Simulation summary

- rutile (titania), interstitial hydrogen, charge +1, atom: O with 1 H at 0.98 Å and 3 Ti at 2.11 to 2.13 Å, 1.0 Å from the defect: HSE06 ΔSCF on r2SCAN geometries (remark: such values missed their lab check; r2SCAN's shift here is within 25% of that measured for like bonds) core-level O 1s binding-energy shift (relative to the perfect crystal) 1.73 eV
- amorphous In-Ga-Zn oxide (In:Ga:Zn = 2:2:1), O atom (neighbours Ga at 1.81 Å (which has 4 O), Zn at 2.00 Å (5 O), In at 2.15 Å (6 O), In at 2.51 Å (6 O)), defect-free, quenched sample 8: HSE06 ΔSCF on r2SCAN geometries (remark: not checked against measurements; a learned potential made the glass) core-level O 1s binding-energy shift (relative to its element's mean in the defect-free film) -0.14 eV
- dried a-SiO2 with strained, exposed Si atoms and 1.4 free OH groups per nm², O atom (in C2H4O; bonded to C, and to Si of the surface) of reacted MeCHO (inserted into a surface Si-O bond), coverage 0.69 per nm²: r2SCAN ΔSCF on r2SCAN+rVV10 geometries (remark: not checked against measurements; one small patch, and a learned potential made the glass; the surface is metastable, as it has a lower form; other products may be lower) core-level O 1s binding-energy shift (relative to O bonded to C in gaseous MeCHO) -0.48 eV, initial-state part of the O 1s shift (relative to O bonded to C in gaseous MeCHO) 0.80 eV, final-state (screening) part of the O 1s shift (relative to O bonded to C in gaseous MeCHO) -1.28 eV
- amorphous In-Ga-Zn-O (In:Ga:Zn = 1:3:2), O atom (of a hydroxyl; neighbours Ga at 1.99 Å (which has 5 O), Ga at 2.02 Å (4 O), In at 2.43 Å (5 O); H at 0.971 Å; 0.97 Å from the defect) at an O vacancy holding two H (charge +2; as one H on metal and a hydroxyl; the missing O was bonded to 2 In, 1 Ga and 1 Zn; nearest metals Ga at 1.7 Å, In at 2.2 Å, Zn at 2.6 Å, In at 2.7 Å and Ga at 3.7 Å): r2SCAN ΔSCF (remark: a learned potential made the glass; without the cell's charged background, about 0.2 eV higher per unit of positive charge) core-level O 1s binding-energy shift (relative to its element's mean in the defect-free film) 2.32 eV
- amorphous In-Ga-Zn oxide (In:Ga:Zn = 3:2:1), O atom (neighbours Zn at 1.95 Å (which has 5 O), In at 2.02 Å (5 O), In at 2.34 Å (6 O); 1.89 Å from the defect) at an O vacancy (charge +2; the missing O was bonded to 3 In and 1 Ga; nearest metals In at 2.1 Å, In at 2.5 Å, In at 2.5 Å, Ga at 2.8 Å and Ga at 3.7 Å): r2SCAN ΔSCF (remark: not checked against measurements; a learned potential made the glass; without the cell's charged background, about 0.2 eV higher per unit of positive charge) core-level O 1s binding-energy shift (relative to its element's mean in the defect-free film) -0.66 eV
- amorphous Al2O3 between Mo(110) electrodes with 6.2 more O per nm², O atom (bonded to 2 Al at 1.75 to 1.83 Å and 1 Mo at 2.17 Å; bonded to the added Mo; 3.7 Å into the amorphous Al2O3 from the electrode's outer plane) at Mo on Al's site (1.9 Å into the amorphous Al2O3 from the electrode's outer plane) in a stack: LAK ΔSCF on r2SCAN geometries (remark: atoms' shifts narrowly missed their lab check; one small model of the interface; the stack has a lower, rebuilt form; includes a wider rearrangement of the stack) core-level O 1s binding-energy shift (relative to the same atom without the defect) -1.21 eV
- a-Ga-Zn-O (cation ratio Ga:Zn = 1:2), O atom (of a hydroxyl; neighbours Zn at 1.97 Å (which has 4 O), Zn at 2.01 Å (5 O), Zn at 2.05 Å (4 O); H at 0.980 Å; 0.98 Å from the defect) at interstitial H (charge +1; as a hydroxyl; nearest metals Zn at 2.3 Å, Zn at 2.4 Å, Ga at 2.5 Å, Zn at 2.5 Å and Zn at 2.6 Å): r2SCAN ΔSCF (remark: a learned potential made the glass; without the cell's charged background, about 0.2 eV higher per unit of positive charge) core-level O 1s binding-energy shift (relative to its element's mean in the defect-free film) 1.73 eV
- InGaZnO4 (amorphous), O atom (neighbours Ga at 1.97 Å (which has 4 O), Ga at 1.99 Å (4 O), Ga at 2.02 Å (4 O), Zn at 2.20 Å (5 O); 2.43 Å from the defect) at an O vacancy (charge +2; the missing O was bonded to 1 Ga and 2 Zn; nearest metals Zn at 1.9 Å, Ga at 2.1 Å, Zn at 2.6 Å, Zn at 2.8 Å and Zn at 3.3 Å): HSE06 ΔSCF on r2SCAN geometries (remark: not checked against measurements; a learned potential made the glass; without the cell's charged background, about 0.2 eV higher per unit of positive charge) core-level O 1s binding-energy shift (relative to its element's mean in the defect-free film) 0.91 eV
- Ru(0001) surface with a 1/4 ML p(2×2) oxygen adlayer in hcp hollow sites, O atom (bonded to C, and to Ru of the surface) of intact adsorbed CF3COOH, coverage 0.99 per nm²: r2SCAN ΔSCF on r2SCAN+rVV10 geometries (remark: not checked against measurements) core-level O 1s binding-energy shift (relative to O bonded to C in gaseous CF3COOH, after adding the adsorbate-free surface's work function) -1.91 eV, initial-state part of the O 1s shift (relative to O bonded to C in gaseous CF3COOH, after adding the adsorbate-free surface's work function) 1.25 eV, final-state (screening) part of the O 1s shift (relative to O bonded to C in gaseous CF3COOH, after adding the adsorbate-free surface's work function) -3.16 eV
- HZO in No. 7, oxygen interstitial, polar orthorhombic phase, Hf and Zr in alternate (001) planes, charge -2, atom: O with 3 Zr at 2.09 to 2.85 Å, 1 Hf at 2.10 Å and 6 O at 2.30 to 2.70 Å, part of the defect: r2SCAN ΔSCF (remark: such values missed their lab check) core-level O 1s binding-energy shift (relative to the mean over O's sites in the perfect crystal) -1.15 eV, initial-state part of the O 1s shift (relative to the mean over O's sites in the perfect crystal) -1.04 eV, final-state (screening) part of the O 1s shift (relative to the mean over O's sites in the perfect crystal) -0.11 eV
- β-gallium(III) oxide, substitutional nitrogen impurity at the oxygen site, charge +1, on the O site with 3 Ga at 1.84 to 1.94 Å, atom: O with 1 N at 1.56 Å and 3 Ga at 2.02 to 2.23 Å, 1.6 Å from the defect: HSE06 ΔSCF on r2SCAN geometries (remark: such values missed their lab check) core-level O 1s binding-energy shift (relative to the same site in the perfect crystal) 2.66 eV, core-level O 1s binding-energy shift (relative to the mean over O's sites in the perfect crystal) 2.79 eV
- ZrO2/SiO2 on Si(001), O atom (bonded to 4 Zr at 2.10 to 2.25 Å; 5.0 Å into the amorphous ZrO2 from the SiO2/ZrO2 interface nearest the channel's upper face) in a stack: PBEsol ΔSCF on HSE06 geometries (remark: atoms' shifts narrowly missed their lab check; one small model of the interface; a final state kept from drawing electrons into an empty level; includes this model's interface dipole) core-level O 1s binding-energy shift (relative to the mean line inside the amorphous SiO2 on the channel's upper face) -1.25 eV, initial-state part of the O 1s shift (relative to the mean line inside the amorphous SiO2 on the channel's upper face) 0.15 eV, final-state (screening) part of the O 1s shift (relative to the mean line inside the amorphous SiO2 on the channel's upper face) -1.40 eV